Computed values

zinc-blende GeSi (space group F-43m), Hf on Si's site
functional: DFT-HSE06
nearest-neighbour Hf–Ge distance, charge state +2: 2.59 Å
Hf dopant offset from the lattice site at q = +2: 1.88 Å
nearest-neighbour Hf–Ge distance, charge state +1: 2.61 Å
Hf dopant offset from the lattice site at q = +1: 2.00 Å
nearest-neighbour Hf–Ge distance, charge state 0: 2.54 Å
Hf dopant offset from the lattice site at q = 0: 0.92 Å